DFT results

We ran PBEsol on Pb incorporated on the C sublattice (Pb_C) in zinc-blende carborundum (charge state +3, 3 unpaired electrons) (remark: its small supercell probably lowers the symmetry; from a small supercell, whose images affect the defect strongly) and found that its distance from Pb to Si (the 4 nearest Si) is 2.41 Å and its stretching force constant between Pb and Si (the 4 nearest Si) is 11.7 eV/Å².